Simulation summary

| Compound | System | Theory | Remark | Longest Ti-N bond length within the adsorbate [Å] | Longest C-N bond length within the adsorbate [Å] | Ti-Cl bond length within the adsorbate [Å] |
|---|---|---|---|---|---|---|
| Ti(N(CH3)2)2Cl2 adsorbed on Al-terminated Al3Ti(110) precovered with 7.1 CH3 per nm² | 1.4 nm² cell | rev-vdW-DF2 | an adsorbed state may be short-lived; the layer has a lower arrangement that the search missed; the layer is metastable | 1.88 | 1.46 | 2.25 |